Formula, Space group, Case, Method, Result
intermetallic LiMg2Pt, "Fm-3m, #225", (111) in-plane biaxial strain of +2%, DFT-LDA, mean atomic volume 16.0 A^3/atom
Sb2S3, -, nanosheet, HSE06@PBE, electron affinity (EA) 4.99 eV